We ran r2SCAN on half-Heusler TiNiGe (F$\bar{4}$3m) (temperature: 300) and found that its lattice thermal conductivity in its best direction at 300 K by the Boltzmann equation in r2SCAN is 26.03 W/(m K), its lattice thermal conductivity in its worst direction at 300 K by the Boltzmann equation in r2SCAN is 26.03 W/(m K), its ratio of the best direction's lattice thermal conductivity to the worst's at 300 K by the Boltzmann equation in r2SCAN is 1.00, its mean lattice thermal conductivity with one isotope of each element at 300 K by the Boltzmann equation in r2SCAN is 30.01 W/(m K), its mean width of the phonons, as a share of their frequency, at 300 K by the Boltzmann equation in r2SCAN is 0.3 % and its share of the lattice thermal conductivity that is tunnelling between modes at 300 K by the Boltzmann equation in r2SCAN is 0.0 %.
When CuNbOF$_4$ (C2) is calculated with the Bethe-Salpeter equation (on r2SCAN's bands), the binding energy of the lowest singlet exciton by the Bethe-Salpeter equation is 0.818 eV, the height of the first bright exciton above the lowest singlet is 0.000 meV, the separation of the lowest singlet from the first that isn't dark is 0.000 meV, the total oscillator strength of the first bright exciton is 0.53 per nm³, the best-polarised oscillator strength of the first bright exciton is 1.6 per nm³ and the height of the lowest singlet exciton above the lowest triplet is 72.8 meV.
When SrRhGe (P4/nmm) is calculated with PBEsol, the phonon-limited resistivity at 300 K along the best direction is 23.13 μΩ cm, the ratio of the highest to the lowest resistivity by direction is 1.76, the phonon-limited resistivity at 77 K by Ziman's formula is 6.38 μΩ cm, the rise of the phonon-limited resistivity with temperature at 300 K is 0.35 % per K, the Drude lifetime of the electrons at 300 K is 12.0 fs and the plasma energy in PBEsol is 3.54 eV.
We ran PBEsol on LiRh2Pb (Fm-3m) and found that its energy of formation is -0.21 eV per atom.
When Hg$_2$SnF$_6$ (P$\bar{1}$) is calculated with HSE06, the theoretical least direct gap is 3.84 eV.
When Pt2CuIn (P4/mmm) is calculated with r2SCAN, the phonon-limited resistivity at 300 K along the best direction is 5.39 μΩ cm, the ratio of the highest to the lowest resistivity by direction is 1.68, the phonon-limited resistivity at 77 K by Ziman's formula in r2SCAN is 1.47 μΩ cm, the rise of the phonon-limited resistivity with temperature at 300 K in r2SCAN is 0.35 % per K, the Drude lifetime of the electrons at 300 K in r2SCAN is 24.4 fs and the plasma energy in r2SCAN is 5.21 eV.
When Ga3AsS3 (Pmn21) is calculated with r2SCAN with spin-orbit coupling, the band gap with spin-orbit coupling in r2SCAN is 1.56 eV.
We ran r2SCAN+rVV10 with independent particles and HSE06's gap on LiSbS$_2$ (P2$_1$/m) and found that its electronic permittivity by independent particles is 7.71, its spread of the onset of absorption between polarisations is 0.68 eV, its limiting solar efficiency of a film 500 nm thick is 29.3 % and its absorption coefficient at 589 nm is 6.05 per μm.